Calculated properties

compound	space group	method	result
monoclinic Na₃GaCr₂S₆	C2/m, monoclinic	HSE06 hybrid DFT	theoretical least direct gap 2.97 eV
hexagonal ZrIrP	P-62m, hexagonal	r2SCAN meta-GGA	energy of formation -1.19 eV per atom
Mg4Rh5Sn	P4/mmm	r2SCAN meta-GGA	permittivity at 633 nm (ε1) -5.7; permittivity at 633 nm (ε2) 16
tetragonal La₄Te₇	P-42m, tetragonal	HSE06 hybrid DFT	theoretical band gap 0.00 eV
MnCrS4	C2/m	r2SCAN+rVV10	energy of formation -0.79 eV per atom
tetragonal CrVMoO₆	P4₂nm, tetragonal	r2SCAN+U shifted to the HSE06 gap	theoretical onset above band gap 0.08 eV; onset of direct absorption at 10 per μm 1.82 eV; direct absorption at 589 nm 26 per μm; efficiency of an ideal solar cell 0.5 μm thick by direct absorption 29.9 %
monoclinic NaH₃As₂O₇	C2/m, monoclinic	r2SCAN meta-GGA	electron density of states mass 0.54 m_e; effective density of conduction states at 300 K 9.9e+18 per cm³; distance to the next conduction band 1.56 eV; hole mass 6.0 m_e; hole density of states mass 5.8 m_e; effective density of valence states at 300 K 3.5e+20 per cm³
wurtzite BeTe	-	r2SCAN shifted to the HSE06 gap	onset of direct absorption at 1 per μm 4.14 eV; theoretical onset above band gap 1.22 eV; onset of direct absorption at 10 per μm 4.44 eV; direct absorption at 589 nm 0.00 per μm; efficiency of an ideal solar cell 0.5 μm thick by direct absorption 0.0 %
rhombohedral La₂Pd₆Ga	R-3m, rhombohedral	r2SCAN meta-GGA	energy of formation -0.87 eV per atom
cubic Li₆VCl₈	Fm-3m, cubic	GW (G₀W₀@r2SCAN)	theoretical band gap 5.07 eV
L12 LaTl₃	Pm-3m, cubic	r2SCAN meta-GGA	mean Bader basin volume (La) 24.4 Å³; mean Bader basin volume (Tl) 30.2 Å³
monoclinic K₂PmYO₄	P2/m, monoclinic	r2SCAN meta-GGA	hole mass (at 5° from a) 1.8 m_e; hole mass (along b) 2.2 m_e; hole mass (at 5° from the normal to the ab plane) 6.9 m_e